First-principles data

NbV₃O₈ (niobium vanadium oxide) (Cmmm, No. 65) by r2SCAN meta-GGA => lattice constant a 6.489 Å, lattice constant b 6.526 Å, lattice constant c 5.840 Å
(001)-oriented rock-salt ZnO surface, 10.7 Å thick film by vdW-DF-cx => electron affinity 3.9 eV; vs experiment: ZnO (P63mc): electron affinity 4.3 eV (n-type)